DFT results

Calculations on an O atom (bonded to 1 Ga and 2 Zn; 2.85 Å from the defect) at an O vacancy (charge +2; the missing O was bonded to 3 In; nearest metals In at 2.2 Å, In at 2.3 Å, In at 2.4 Å, Zn at 2.8 Å and Ga at 3.4 Å) in InGaZnO4 (amorphous, quench rate = 3 K/ps) with DFT (r2SCAN) (remark: such values missed their lab check; a learned potential made the glass; includes a lasting rearrangement of the glass) yield a ¹⁷O quadrupolar coupling constant C_Q of 4.17 MHz and an asymmetry ηQ of the quadrupole coupling tensor of 0.27.